1. cubic rhodium metal (Rh) in Fm-3m, #225, Se substituting for Rh at the (111) coherent twin boundary: r2SCAN meta-GGA Bader charge on Se at the site closest to the fault plane -0.12 e, d$_{min}$(Se–X) at the site nearest the fault plane, X = any neighboring atom 2.71 Å, Bader charge of Se far from the fault -0.12 e, shortest interatomic distance to Se at a site far from the fault 2.705 Å, ΔV$_{rel}$ at a site remote from the fault plane 2.6 Å³
2. CoSi$_{2}$(111) (bare, Si-Co-Si termination), Se atom (in HSe; bonded to H, and to Si and Co of the surface) of reacted H2Se (split into HSe (on Co and Si) and H (on Co)), surface coverage 0.91 nm⁻²: r2SCAN on r2SCAN+rVV10 geometries (remark: other products may be lower) Bader effective charge of selenium in the ground state -0.30 e, net Bader charge of the core-ionized selenium atom, core-hole charge included -0.22 e, ΔN$_{Bader}$ of the adsorbate (core-hole state minus ground state, overestimates charge transfer) 0.68
3. 2H-tungsten diselenide, defect pair of chlorine replacing selenium and the hydrogen interstitial (Cl$_{\mathrm{Se}}$–H$_{\mathrm{i}}$), 2H polytype, at the measured lattice, charge 0, atom: Se with 3 W at 2.50 to 2.54 Å, 3.8 Å from the defect: r2SCAN meta-GGA ground-state partial charge on selenium from Bader analysis -0.56 e, shift in the QTAIM atomic charge of Se from its value in the defect-free crystal -0.02 e
4. cubic germanium (Ge) in Fd-3m, #227, substitutional Se on the Ge site at the (111) extrinsic stacking fault, in the q = 0 charge state: r2SCAN (VASP) Bader charge on Se at the site closest to the fault plane -0.5 e, distance from Se on the site closest to the fault plane to its nearest Ge neighbor 2.590 Å, off-center displacement of Se at the site closest to the fault plane 0.01 Å, Bader charge of Se far from the fault -0.5 e, shortest Se–Ge bond length far from the fault 2.627 Å, Se off-site displacement (far from the fault plane) 0.00 Å
5. monoclinic IGZO (InGaZnO$_{4}$) in P2/m, #10, selenium replacing oxygen (Se$_{\mathrm{O}}$), Ga and Zn ordered in rows, charge +2, on the O site with 2 Ga at 1.90 Å and 2 Zn at 1.99 to 2.34 Å, atom: Se with 1 O at 1.84 Å, 1 Zn at 2.32 Å and 2 Ga at 2.41 to 2.42 Å, part of the defect: r2SCAN meta-GGA ground-state partial charge on selenium from Bader analysis 0.01 e
6. cubic platinum (Pt) in Fm-3m, #225, Se substituting for Pt at the (111) coherent twin boundary: r2SCAN meta-GGA Bader charge on Se at the site closest to the fault plane 0.26 e, d$_{min}$(Se–X) at the site nearest the fault plane, X = any neighboring atom 2.516 Å, Bader charge of Se far from the fault 0.27 e, shortest interatomic distance to Se at a site far from the fault 2.513 Å, ΔV$_{rel}$ at a site remote from the fault plane 3.8 Å³
7. hexagonal silicon carbide (SiC) in P6$_{3}$mc, #186, Se_Si at a triple Shockley stacking fault (3SSF) of type (5,3) on (0001), 4H polytype, Zhdanov notation read towards the Si face, charge state 0: r2SCAN (VASP) Bader charge on Se at the site closest to the fault plane 0.4 e, distance from Se on the site closest to the fault plane to its nearest C neighbor 1.941 Å, off-center displacement of Se at the site closest to the fault plane 0.51 Å, Bader charge of Se far from the fault 0.7 e, shortest Se–C bond length far from the fault 1.990 Å, Se off-site displacement (far from the fault plane) 0.05 Å
8. Co in P63/mmc, cleavage through a sheet of Se on Co sites in the (0001) plane, 4.78 Se per nm² or 1 per 4 primitive cells of the plane, neutral cell, cut between atomic planes 1.98 Å apart, with Se on the relaxed surface after cleaving: GGA-PBEsol QTAIM atomic charge q(Se) -0.39 e, minimum Se-Co distance 2.345 Å, height h_Se above the highest host surface atom 0.90 Å, magnetic moment on the Se atom 0.00 Bohr magnetons
9. cubic boron nitride (BN) in F-43m, #216, Se_N at the ISF on the (111) plane, in the q = +1 charge state: r2SCAN meta-GGA Bader charge on Se at the site closest to the fault plane -1.23 e, d$_{min}$(Se–X) at the site nearest the fault plane, X = any neighboring atom 1.849 Å, Bader charge of Se far from the fault -1.24 e, shortest interatomic distance to Se at a site far from the fault 1.843 Å
10. InN in P63mc, Se on N's site at the I2 stacking fault on (0001), charge +1: r2SCAN meta-GGA Bader charge on Se at the site closest to the fault plane -0.93 e, d$_{min}$(Se–X) at the site nearest the fault plane, X = any neighboring atom 2.563 Å, Bader charge of Se far from the fault -0.95 e, shortest interatomic distance to Se at a site far from the fault 2.563 Å
11. hexagonal zinc(II) oxide (ZnO) in P6$_{3}$mc, #186, selenium on an oxygen site at an I2-type (0001) stacking fault, in the q = 0 charge state: r2SCAN meta-GGA Bader charge on Se at the site closest to the fault plane -0.87 e, d$_{min}$(Se–X) at the site nearest the fault plane, X = any neighboring atom 2.331 Å, Bader charge of Se far from the fault -0.88 e, shortest interatomic distance to Se at a site far from the fault 2.331 Å, ΔV$_{rel}$ at a site remote from the fault plane 15.3 Å³
12. cubic zinc telluride (ZnTe) in F-43m, #216, Se substituting for Te at the (111) coherent twin boundary, rotation-type twin, total supercell charge 0: r2SCAN meta-GGA Bader charge on Se at the site closest to the fault plane -0.84 e, d$_{min}$(Se–X) at the site nearest the fault plane, X = any neighboring atom 2.507 Å, Bader charge of Se far from the fault -0.83 e, shortest interatomic distance to Se at a site far from the fault 2.506 Å, ΔV$_{rel}$ at a site remote from the fault plane -12.5 Å³